Computed values

Si on C's site near the interface of SiO2 on 4H-SiC(11-20), 3.7 Å into the 4H-SiC from interface 2, at a site bonded to 4 Si; TASK (remark: one site in one model; includes a wider rearrangement of the stack; not converged with the cell's size; its depth differs with its charge; the same calculation in HSE06 missed its lab check); +4/+3 CTL referenced to the 4H-SiC VBM: 0.58 eV; +3/+2 CTL referenced to the 4H-SiC VBM: 0.62 eV; +2/0 CTL referenced to the 4H-SiC VBM: 1.35 eV